Computed values

harmonic transition-state theory on optB88-vdW//rev-vdW-DF2 gives the reaction Co(CH2CHCH2)(CO)3* → Co(CH2CHCH)(CO)3* + H* on Si-terminated CoSi2(111) precovered with 2.7 N(CH3)2 per nm² (1.49 nm² cell) (remark: the same calculation in rev-vdW-DF2 missed its lab check on clean surfaces' barriers; may be too fast, as any rise to the separated fragments isn't counted) a log₁₀ of the forward rate constant k_f (s⁻¹) at 200 °C of 8.4, a log₁₀ of the forward rate constant k_f (s⁻¹) at 300 °C of 9.0 and a log₁₀ of the forward rate constant k_f (s⁻¹) at 400 °C of 9.4.
LAK ΔSCF on r2SCAN geometries predicts that a Zn atom (neighbours O at 1.91, 1.91, 2.04 and 2.09 Å; nearest metal Zn at 2.68 Å) in amorphous In-Zn oxide (In:Zn = 5:1) (defect-free, quenched sample 3) (remark: not checked against measurements; a learned potential made the glass) has a Zn 2p chemical shift in binding energy, referenced to the average of all Zn sites in the defect-free film of -0.16 eV.
r2SCAN+rVV10 predicts that the band of the symmetric C-H stretch of CH3 bonded to C (one mode per cell) at the reacting site after the step N-Hf(NH2)(NEtMe)2* + NH3 → N-Hf(NH2)2(NEtMe)* + HNEtMe (earlier: Hf(NEtMe)4 binds at N-H and loses NEtMe as HNEtMe, then NH3 replaces the grafted group's NEtMe with NH2, releasing HNEtMe) on β-Si₃N₄(0001) covered with NH₂ (6.0 nm⁻²) and NH (6.0 nm⁻²) (supercell cross-section 1.5 nm²) (remark: the product may have lower forms) has an average length of the stretching bonds of 1.093 angstrom and a longitudinal Cartesian force constant between the bonded atoms of 29.7 eV/Å².
r2SCAN ΔSCF on r2SCAN+rVV10 geometries gives a C atom (bonded to 3 H and Al; C-Al 1.99 Å) of intact adsorbed AlMe2(OiPr) on monoclinic ZrO₂(1̄11) hydroxylated to 4.5 bridged OH groups/nm² (at a coverage of 0.75/nm²) (remark: not checked against measurements; a bond of the surface opens) a C 1s binding energy shift relative to C bonded to 3 H and Al in gas-phase AlMe2(OiPr) of -1.48 eV, an initial-state part of the C 1s shift (relative to C bonded to 3 H and Al in gaseous AlMe2(OiPr)) of -0.10 eV and a core-hole screening (final-state) term of the C 1s binding energy shift w.r.t. C with 3 H and one Al neighbors in gas-phase DMAI of -1.38 eV.
r2SCAN on r2SCAN+rVV10 geometries gives a surface F atom (bonded to Al, and to Ga of the adsorbate; 0.1 Å below the adsorbate-free surface's top heavy atom) beside intact adsorbed GaMe3 on AlN (0001) face with adsorbed fluorine (F/top-layer Al atomic ratio = 0.75) (at a coverage of 1.00/nm²) (remark: the slab has an unscreened polarization field; at best metastable, as a reacted form is lower; a bond of the surface opens) a ground-state Bader charge of F of -0.83 e and a Bader charge of F with the core hole (hole charge included) of -0.05 e.
r²SCAN gives an O atom (bonded to 1 In and 2 Zn; 2.55 Å from the defect) at an O vacancy with one H 3.6 Å away (charge -1; as H on metal; the missing O was bonded to 1 In and 3 Zn; the metals nearest to the vacant site are In at 2.0 Å, Zn at 2.1 Å, In at 2.4 Å, In at 2.6 Å and Zn at 3.1 Å) in non-crystalline In-Zn oxide of metal composition In:Zn = 1:1 (remark: not checked against measurements; a learned potential made the glass; it may ionize in a larger cell; metals trap two of the electrons, and in HSE06 such forms are almost never as stable as charge +1; without the cell's charged background, about 0.2 eV higher per unit of positive charge; with the core hole its sign may differ) an initial-state O 1s core-level binding energy shift relative to the O average in the defect-free film of -0.30 eV and an initial-state O 1s core-level shift (CLS) from the same atom's binding energy in the pristine structure of 0.20 eV.
HISS gives regular Hf–O bond, near-interface, HfO₂ on Ge(001) (1.8 Å into the amorphous HfO2 from interface 1, the upper (001) face of Ge against HfO2, total charge 0, reaction: among the atoms of Hf-O + H2O, a step that breaks Ge-Ge, O-Hf, O-Hf, Hf-O and O-H and forms Ge-O, Hf-O, Hf-O and O-H) (remark: one path at one site in one model; a more direct path may be much lower; an end point may not be fully relaxed; the path dips below its start; not checked against measurements) an E_a,fwd of 1.47 eV.
HSE06 on r2SCAN geometries gives an O atom (bonded to 1 In, 1 Ga and 2 Zn at 1.88 to 2.42 Å) in In-Ga-Zn oxide (amorphous, 1:4:1 metal atomic ratio) (quenched, defect-free, sample ID 3) (remark: such values missed their lab check; a learned potential made the glass) an oxygen-17 quadrupolar coupling C_Q of 4.66 MHz.
r2SCAN-D4/SMD//B3LYP-D4 gives HCl-induced splitting of InCl₂(H₂O)-AsH₂ (InAs model cluster) at its In–As bond under aqueous conditions (pathway with the new ligand coordinating to the metal first, 3 additional explicit waters, preformed etchant complex at 1 mol/L) (remark: this method missed its lab check; includes the metal's uptake of water; the metal may hold too few waters) a relative Gibbs energy of the post-reaction complex (25 °C, separated reactants as zero) of -6.5 kJ/mol.
HSE predicts that a vanadium-for-Hf substitution in monoclinic hafnium(IV) oxide (P2₁/c) (charge +2, spin 1/2, about C1 symmetry, nucleus: O with 1 V at 1.73 Å and 2 Hf at 2.25 to 2.44 Å, 2.58 Å from the atom with the most spin) (remark: a lower, rearranged state exists) has a smallest-magnitude principal value of the ¹⁷O hyperfine tensor of -0.32 MHz, a ¹⁷O HFC principal value A_ii (second largest in magnitude) of -0.85 MHz, a largest-magnitude principal value of the ¹⁷O hyperfine tensor of -15.3 MHz and a core-polarisation term of the isotropic ¹⁷O HFCC of 4.17 MHz.
r2SCAN+rVV10 gives a top Ti atom (originally bonded to 5 O) carrying 4 tfac (the surface has 4 H on its O atoms; tfac = trifluoroacetylacetonate) on bare anatase TiO2(101) (1.55 nm² cell) (remark: a state may be metastable; crowded by its periodic images) a Bader charge of the Ti atom of 2.36 e, a total net charge on the ligands (Bader) of -2.59 e, an outward shift of the Ti atom of 2.80 angstrom, a bond length from the Ti atom to its nearest bonded surface atom of 1.74 angstrom and a number of surface atoms still bonded to the Ti atom of 1.
HSE06 on r2SCAN+rVV10 geometries predicts that Sr- and Ta-codoped o-HfO₂ (Pca2₁), Sr at 6.25% and Ta at 12.5% of the cation sublattice (at zero stress, one Hf₂₆Ta₄Sr₂O₆₄ SQS realization, spatially uniform switching, roles of polar and spacer layers exchanged) (remark: not checked against measurements; may be too low, as this method's own top may lie elsewhere) has a switching barrier E_b of 11.9 meV per formula unit.